Calculated properties

Crystal & Space group & Theory & Hydrogen adsorption energy predicted by a machine-learning interatomic potential on a structure optimised by the potential rather than by DFT [eV] \\
\hline
orthorhombic Rb$_2$NaOsO$_6$(010) & Fmm2 & learned potential, on a structure that it relaxed and DFT didn't & -2.74 \\